DFT results

B3LYP-D4/C-PCM gives the second intermediate in the aqueous cleavage of the Ga-As bond of Ga(OH)2(H2O)-AsH2 (a cluster model of GaAs) by HF (2 further explicit waters, etchant at 1 mol/L, a path on which the metal first binds the new group; at this point: with the bond whole and a new group other than water on the metal) a Ga-As distance (bond to the leaving group) of 2.799 Å, a Ga-F distance (new bond) of 1.840 Å and an angle between the new bond and the bond to the leaving group of 86 degrees.